{"compound": "monoclinic ScZnCuSe3", "space_group": "Cm, no. 8", "method": "r2SCAN meta-GGA", "electron band mass [m0]": 1.59}
{"compound": "orthorhombic-I ZrO2", "space_group": "Pbca", "system": "+1.6% biaxial strain in the (001) plane", "method": "r2SCAN meta-GGA", "electron band mass [m0]": 1.37}
{"compound": "monoclinic ordered Tl2CSe0.5S2.5", "space_group": "C2, no. 5", "method": "vdW-DF", "remark": "doubtful", "electron band mass [m0]": 1.08}
{"compound": "trigonal zirconium molybdate (ZrMo2O8)", "space_group": "P-3m1, no. 164", "system": "+2% uniaxial strain along [1-100], other dimensions held", "method": "r2SCAN+D3(BJ)", "electron band mass [m0]": 0.86}